First-principles data

When CrRhAs in P-62m is calculated with PBEsol+DMFT (remark: not the ground state), the max. long-lived d moment (PM state) is 3.850 Bohr magnetons and the highest instantaneous on-site magnetic moment of the d electrons is 4.019 Bohr magnetons.
We ran PBEsol+DMFT on a neutral sulfur vacancy defect in thiospinel Sc₂MnS₄ (28 atoms per supercell) (remark: not the ground state) and found that its max. long-lived d moment (PM state) is 4.768 Bohr magnetons and its highest instantaneous on-site magnetic moment of the d electrons is 4.793 Bohr magnetons.
When MoRuCoAl₉ in R3 is calculated with PBEsol+DMFT, the max. long-lived d moment (PM state) is 0.738 Bohr magnetons and the highest instantaneous on-site magnetic moment of the d electrons is 1.722 Bohr magnetons.
We ran PBEsol+DMFT on silver incorporated on the manganese sublattice in B2 MnPd (x_Ag = 25%) (remark: not the ground state) and found that its max. long-lived d moment (PM state) is 4.059 Bohr magnetons and its highest instantaneous on-site magnetic moment of the d electrons is 4.129 Bohr magnetons.
We ran PBEsol+DMFT on the (110) surface of Mg2Cr2O7 in C2/m (14.8 Å film) and found that its max. long-lived d moment (PM state) is 1.864 Bohr magnetons and its highest instantaneous on-site magnetic moment of the d electrons is 2.291 Bohr magnetons.
We ran PBEsol+DMFT on Sn₂TiTe₂Se₄ in C2/m and found that its max. long-lived d moment (PM state) is 0.159 Bohr magnetons, its highest instantaneous on-site magnetic moment of the d electrons is 1.489 Bohr magnetons and its quasiparticle mass enhancement is 1.052.
When aluminum incorporated on the gallium sublattice (4-fold site) in SrFeGa₄ in Pmma (substitution level 1/16) is calculated with PBEsol+DMFT, the max. long-lived d moment (PM state) is 0.807 Bohr magnetons and the highest instantaneous on-site magnetic moment of the d electrons is 1.860 Bohr magnetons.
When the Ba₂CuP₂O₈ (001) surface in C2/m (d_slab = 6.6 Å) is calculated with PBEsol+DMFT (remark: not the ground state), the max. long-lived d moment (PM state) is 0.859 Bohr magnetons and the highest instantaneous on-site magnetic moment of the d electrons is 0.939 Bohr magnetons.
We ran PBEsol+DMFT on the TaCo₂Al (110) surface in Fm3̄m (d_slab = 8.3 Å) and found that its max. long-lived d moment (PM state) is 0.318 Bohr magnetons, its highest instantaneous on-site magnetic moment of the d electrons is 1.447 Bohr magnetons and its quasiparticle mass enhancement is 1.462.
We ran PBEsol+DMFT on a neutral antimony-on-iron antisite in filled skutterudite BaFe₄Sb₁₂ (34 atoms per supercell) and found that its max. long-lived d moment (PM state) is 0.232 Bohr magnetons and its highest instantaneous on-site magnetic moment of the d electrons is 1.658 Bohr magnetons.
When a neutral vanadium-on-cobalt antisite (4-fold site) in Co₄NiVS₈ in R3m (28 atoms per supercell) is calculated with PBEsol+DMFT, the max. long-lived d moment (PM state) is 1.948 Bohr magnetons and the highest instantaneous on-site magnetic moment of the d electrons is 2.411 Bohr magnetons.
We ran PBEsol+DMFT on platinum incorporated on the ruthenium sublattice in NbRuCoAg in Pmmm (x_Pt = 12.5%) and found that its max. long-lived d moment (PM state) is 0.523 Bohr magnetons and its highest instantaneous on-site magnetic moment of the d electrons is 1.732 Bohr magnetons.
When Fe₆Ga₂N in P4/mmm is calculated with PBEsol+DMFT, the max. long-lived d moment (PM state) is 1.886 Bohr magnetons and the highest instantaneous on-site magnetic moment of the d electrons is 2.387 Bohr magnetons.
When CoNiCu₂ in P6̄m2 is calculated with PBEsol+DMFT, the max. long-lived d moment (PM state) is 1.050 Bohr magnetons and the highest instantaneous on-site magnetic moment of the d electrons is 1.665 Bohr magnetons.
We ran PBEsol+DMFT on a neutral vanadium vacancy defect in Hf₂VAuC in P4/mmm (30 atoms per supercell) and found that its max. long-lived d moment (PM state) is 1.279 Bohr magnetons and its highest instantaneous on-site magnetic moment of the d electrons is 2.140 Bohr magnetons.
We ran PBEsol+DMFT on Rb₂LiCrBr₆ in P3̄m1 and found that its max. long-lived d moment (PM state) is 3.159 Bohr magnetons and its highest instantaneous on-site magnetic moment of the d electrons is 3.330 Bohr magnetons.
We ran PBEsol+DMFT on a neutral titanium-on-vanadium antisite in ZrTi₂VN₄ in F222 (32 atoms per supercell) and found that its max. long-lived d moment (PM state) is 1.461 Bohr magnetons and its highest instantaneous on-site magnetic moment of the d electrons is 2.199 Bohr magnetons.
When Ge substituting for Si in CaMnFeSi2 in I-4m2 (10% Ge) is calculated with PBEsol+DMFT, the max. long-lived d moment (PM state) is 2.383 Bohr magnetons and the highest instantaneous on-site magnetic moment of the d electrons is 2.857 Bohr magnetons.
We ran PBEsol+DMFT on a neutral O vacancy (site 1 of 5) in Y6TaNbO14 in C2/m (44-atom cell) and found that its max. long-lived d moment (PM state) is 0.066 Bohr magnetons and its highest instantaneous on-site magnetic moment of the d electrons is 1.399 Bohr magnetons.
When palladium incorporated on the indium sublattice in chalcopyrite CuInS₂ (substitution level 1/8) is calculated with PBEsol+DMFT, the max. long-lived d moment (PM state) is 0.069 Bohr magnetons and the highest instantaneous on-site magnetic moment of the d electrons is 0.621 Bohr magnetons.
We ran PBEsol+DMFT on TiVPt₆ in P4/mmm and found that its max. long-lived d moment (PM state) is 1.585 Bohr magnetons, its highest instantaneous on-site magnetic moment of the d electrons is 2.302 Bohr magnetons and its quasiparticle mass enhancement is 2.155.
We ran PBEsol+DMFT on cobalt incorporated on the ruthenium sublattice in ScRuAl₅ in P4/mmm (substitution level 1/4) and found that its max. long-lived d moment (PM state) is 0.080 Bohr magnetons and its highest instantaneous on-site magnetic moment of the d electrons is 1.348 Bohr magnetons.
We ran PBEsol+DMFT on neutral interstitial oxygen in KCrS₂ in R3m (28 atoms per supercell) and found that its max. long-lived d moment (PM state) is 3.174 Bohr magnetons and its highest instantaneous on-site magnetic moment of the d electrons is 3.375 Bohr magnetons.
When the Co₄ZnGa₃ (101̄0) surface in R3̄m (d_slab = 3.5 Å) is calculated with PBEsol+DMFT, the max. long-lived d moment (PM state) is 1.228 Bohr magnetons, the highest instantaneous on-site magnetic moment of the d electrons is 1.700 Bohr magnetons and the quasiparticle mass enhancement is 2.745.